Calculated properties

1. β-Si3N4(0001) with 6.0 F and 6.0 NH per nm², ligand transfer F* + SiCl(CH3)3 → Cl* + SiF(CH3)3, which hands Cl to a top Si atom (originally bonded to 3 N and 1 F), 1.50 nm² cell: RPBE//r2SCAN+rVV10 (remark: not checked against measurements) adsorption energy before reaction (negative if bound) 0.23 eV, energy change of reaction, separated reactants to products after desorption 0.35 eV, reaction energy from the separated reactants to the adsorbed products, before desorption 0.63 eV, energy to desorb the gaseous product -0.28 eV
2. bare monoclinic HfO2(-111), Cl atom (in Cl5W; bonded to W; Cl-W 2.34 Å) of reacted WCl6 (split into Cl5W (on Hf and O) and Cl (on Hf)), coverage 0.76 per nm²: PBEsol ΔSCF on r2SCAN+rVV10 geometries (remark: its lab check passed, but had no case like this; other products may be lower; less sure, as electrons probably drifted into a level that the hole pulls down) E_B(Cl 2p3/2) (adsorbate-free surface E_vac = 0, calibrated to one experimental line) 203.76 eV
3. a single Au adatom on Rh(110): transition-state theory on RPBE with PBEsol's prefactor (remark: the same calculation in r2SCAN+rVV10 missed its lab check on barriers; the prefactor is assumed, and may be tenfold off) k_ex per path, adatom ↔ surface atom (T = 25 °C) 0.00016 s⁻¹, k_ex per path, adatom ↔ surface atom (T = 100 °C) 0.26 s⁻¹, k_ex per path, adatom ↔ surface atom (T = 250 °C) 1200 s⁻¹, k_ex per path, adatom ↔ surface atom (T = 400 °C) 130000 s⁻¹
4. SiH2Cl2 on AlN(10-10) with each top-layer Al capped by one F and each top-layer N by one H, adsorbed as the whole molecule, 1.08 per square nanometre: r2SCAN+rVV10 (remark: at best metastable, as a reacted form is lower in r2SCAN+rVV10) net Bader charge of the adsorbate 0.04 e, adsorbate-induced shift of the vacuum level -0.63 eV
5. surface reaction CH2N* → HCN* + H* on CsCl-type RuSi (110), Ru/Si-terminated, carrying 14.4 Si per nm² beforehand, cell cross-section 0.97 nm^2: RPBE//rev-vdW-DF2 (remark: not checked against measurements; the surface itself rearranges) reaction energy with each species adsorbed separately 0.79 eV
6. a-SiO2 with a surface fluorine concentration of 4.1 at./nm², etch step (*O)2SiF2 + COF2(g) → (*O)SiF3 + *OCOF (COF2 breaking the Si-O back bond; once the site has reacted with 1 HF), 1.45 nm² slab cell, reaction at the Si with starting bonds of 1.56 and 1.57 Å to F and 1.60 and 1.60 Å to O, of which the 1.60 Å one is cleaved: r2SCAN+rVV10 (remark: not checked against measurements; one patch of a glass that a learned potential made; one site of one small amorphous model; the surface is metastable, as it has a lower form) reactant adsorption energy (negative if bound) -0.48 eV, energy of the product state with respect to the non-interacting reactants -0.69 eV, net energy change from non-interacting reactants to product at the preferred site among those tested -0.79 eV
7. beta-Ga2O3 [C2/m], Zr on Ga's site next to a vacancy of Ga, charge -2, on the Ga site with 4 O at 1.84 to 1.87 Å: r2SCAN Bader charge on a single O atom at 2.0 Å from the defect centre -1.31 e, average partial charge from Bader analysis of 5 oxygen atoms 2.1 Å away from the defect center -1.31 e, average partial charge from Bader analysis of 4 gallium atoms 2.9 Å away from the defect center 1.97 e, average partial charge from Bader analysis of 3 gallium atoms 3.4 Å away from the defect center 1.91 e, average partial charge from Bader analysis of 2 oxygen atoms 3.8 Å away from the defect center -1.27 e
8. Ta diffusion along the Σ9 (114)[1-10] STGB in bcc Mo: RPBE (remark: the same calculation in r2SCAN missed its lab check; may depend on the cell's width) activation energy for diffusion along [1-10] (including any defect formation energy) 3.18 eV, change in diffusion activation energy from bulk to boundary (direction of lowest activation energy) -0.83 eV, activation energy in the easiest direction minus the bulk value, plus the segregation energy -1.22 eV
9. wurtzite gallium nitride [P63mc, #186], Zn_Ga–F_N complex, charge 0, spin 1/2, about C1 symmetry, nucleus: Ga with 4 N at 1.94 to 1.95 Å, 3.16 Å from the atom with the most spin: HSE06 (remark: this charge is never the stable one; the isotropic part lacks core polarization) ⁶⁹Ga A-tensor eigenvalue of least magnitude 73.1 MHz, ⁶⁹Ga principal hyperfine coupling constant (second largest in magnitude) 73.6 MHz, gallium-69 hyperfine parameter along the principal axis of strongest coupling 83.0 MHz
10. Mo_Al near the a-Al2O3/a-InGa3Zn2O8 interface, 0.0 Å into the amorphous InGa3Zn2O8 from interface 1, at a site bonded to 5 O, Fermi level at the VBM of amorphous InGa3Zn2O8, against bcc Mo and fcc Al: HISS (remark: one site in one model; a hybrid's energy for a metal is a doubtful reference; not checked against measurements) E_f (q = +3) -3.45 eV, E_f (q = +2) -2.00 eV, E_f (q = +1) 0.74 eV
11. zinc-blende boron nitride, point defect Mn_B, charge -1, spin 5/2, about Td symmetry, nucleus: B with 4 N at 1.50 to 1.59 Å, 2.6 Å from the atom with the most spin, mean of 12 alike: HSE06 nuclear quadrupole coupling constant of ¹¹B -0.59 MHz, asymmetry parameter η 0.59, spin density integrated over the atom's Voronoi cell 0.018 electrons, s-projected spin magnetization within the atom's PAW sphere 0.002 electrons, p-orbital spin population in the atom's PAW sphere 0.003 electrons
12. Co2PdTa4Se12 [C2/m, #12], DFT-r2SCAN optimised structure, b_0 < a_0 < c_0: PBEsol + Boltzmann transport with a constant relaxation time (remark: the same calculation in r2SCAN missed its lab check on Hall coefficients for a constant mean free path; without dispersion, so weakly bound layers or chains may lie too far apart; its Fermi surface is small, so slight doping could change this greatly; may not be converged; so anisotropic that a polycrystal's value can lie far from the mean; numerically unsure, as it hardly conducts in one direction) ordinary Hall coefficient R_0 in the weak-field limit at 295 K, averaged over directions (negative for electron-like carriers) -198 ×10⁻¹⁰ m³/C
13. amorphous InGaZnO4 capped with amorphous SiO2 (model no. 2), O atom (bonded to 1 H at 0.97 Å, 2 Zn at 2.00 to 2.10 Å and 1 In at 2.24 Å; bonded to the added H; 2.6 Å into the amorphous InGaZnO4 from the interface) at an O vacancy with added H and F (charge +2; 0.9 Å into the amorphous InGaZnO4 from the interface) in a stack: PBEsol ΔSCF on HSE06 geometries (remark: atoms' shifts narrowly missed their lab check; one small model of the interface) O 1s chemical shift from the average binding energy in the bulk-like region of the amorphous InGaZnO4 in the absence of the defect 2.39 eV, initial-state contribution to the O 1s core-level shift relative to the mean line position inside defect-free amorphous InGaZnO4 1.71 eV, O 1s CLS, screening part (ref. mean line inside defect-free a-InGaZnO4) 0.68 eV
14. amorphous indium-zinc oxide (1:5 In:Zn), O atom (bonded to 1 In and 3 Zn; to 1 In and 4 Zn without the defect; 3.25 Å from the defect) at an O vacancy holding one H (charge -1; as H on metal; the missing O was bonded to 1 In and 3 Zn; nearest metals Zn at 1.9 Å, Zn at 2.0 Å, Zn at 2.1 Å, In at 2.6 Å and Zn at 3.1 Å): r2SCAN (remark: such values missed their lab check; a learned potential made the glass; metals trap two of the electrons, and in HSE06 such forms are almost never as stable as charge +1) ¹⁷O quadrupolar coupling constant C_Q -2.12 MHz, electric field gradient asymmetry parameter 0.76
15. amorphous InGaZnO4 surface with 6.9 OH groups per nm², band of the symmetric C-H stretch of CH3 bonded to Al (2 modes per cell) at the reacting site after the step O-H* + AlMe3 → O-AlMe2* + CH4, supercell cross-section 1.2 nm²: rev-vdW-DF2 (remark: such values missed their lab check in r2SCAN+rVV10; one small patch, and a learned potential made the glass; the product may have lower forms) intensity-weighted average harmonic wavenumber 2902 cm^-1
16. the reaction Ir(cod)(Cp)* → Ir(Cp)* + cod* on Ir(211) precovered with 7.7 NH per nm², 1.82 nm² cell, cod: 1,5-cyclooctadiene: optB88-vdW//rev-vdW-DF2 (remark: the same calculation in rev-vdW-DF2 missed its lab check on clean surfaces' barriers; the clean surface was searched harder than the layer; DFT didn't follow the whole path; the clean surface's value is doubtful; it binds differently on the clean surface) ΔΔE_TS (covered − clean, each vs. gas phase) 0.30 eV